DFT results

According to DFT-r2SCAN, trigonal barium magnesium iridium oxide Ba3MgIr2O9 in P-3m1, trigonal (at a temperature of 300 K) has a cubic anharmonic force as a percentage of the harmonic force at classical thermal displacements of 16, a percentage contribution of four-phonon processes to the scattering of heat-carrying phonons of 5 and a 100 × κ_C/(κ_P + κ_C) of 4. At the r2SCAN+rVV10 level, rhombohedral SnP2Se6 in R3, rhombohedral (at a temperature of 300 K) shows a cubic anharmonic force as a percentage of the harmonic force at classical thermal displacements of 17, a percentage contribution of four-phonon processes to the scattering of heat-carrying phonons of 7 and a 100 × κ_C/(κ_P + κ_C) of 3. According to DFT-r2SCAN, trigonal Th2PON in P3m1, trigonal (at a temperature of 600 K) has a cubic anharmonic force as a percentage of the harmonic force at classical thermal displacements of 17, a percentage contribution of four-phonon processes to the scattering of heat-carrying phonons of 8 and a 100 × κ_C/(κ_P + κ_C) of 2. At the DFT-r2SCAN level, D03 triiron silicide (at a temperature of 600 K) shows a cubic anharmonic force as a percentage of the harmonic force at classical thermal displacements of 20, a percentage contribution of four-phonon processes to the scattering of heat-carrying phonons of 8 and a 100 × κ_C/(κ_P + κ_C) of 11.